Formula; Symmetry; Functional; Mean Ni-site bond distance (CN = 12) [angstrom]
NiCuAl2; #8; PBE; 2.649
Ta2Ru2NiCo3; C2/m; PBEsol; 2.615
Ag3CuNi2Sn2; #6; PBEsol; 2.796